Simulation summary

According to optB88-vdW on rev-vdW-DF2 geometries, an ordered monolayer of the phosphonic acid C4H11O3P (R-PO(OH)2 → RPO3* + H2, R = butyl) on clean Rh(111) single-crystal surface (grafting density 4.02 molecules/nm², 1 per simulation cell) (remark: not checked against measurements; noisy by about 0.05 eV) has a φ (uncoated substrate) of 5.46 eV.
According to optB88-vdW on rev-vdW-DF2 geometries, an ordered monolayer of the carboxylic acid C7H5F9O2 (R-COOH → RCOO* + ½ H2, R = 1H,1H,2H,2H-perfluorohexyl) on uncoated RuAl(110) substrate (grafting density 3.19 molecules/nm², 2 per simulation cell) (remark: not checked against measurements; r2SCAN+rVV10's magnetism here may be an artefact; noisy by about 0.05 eV) has a φ (uncoated substrate) of 4.92 eV.
According to rev-vdW-DF2, an ordered monolayer of the alcohol C4H10O (R-OH → RO* + ½ H2, R = butyl) on clean Ir(111) single-crystal surface (grafting density 3.93 molecules/nm², 1 per simulation cell) (remark: not checked against measurements) has a φ (uncoated substrate) of 5.78 eV.
According to BEEF-vdW on rev-vdW-DF2 geometries, an ordered monolayer of the phosphonic acid C4H11O3P (R-PO(OH)2 → RPO3H* + ½ H2, R = butyl) on bare θ-TaN(0001), ending in Ta (grafting density 3.36 molecules/nm², 1 per simulation cell) (remark: not checked against measurements) has a φ (uncoated substrate) of 5.25 eV.